{"compound": "Ca3Al3N5", "space_group": "P-1, No. 2", "system": "point defect V(Al) (q = 0), Al-rich", "method": "r²SCAN", "formation energy E_f [eV]": 7.8}
{"compound": "BeAl2SiN4", "space_group": "Pmn21, No. 31", "method": "r²SCAN", "density [g/cc]": 3.25, "energy relative to the most stable decomposition products [meV atom⁻¹]": 25, "cohesive energy of the solid [eV/atom]": 5.84}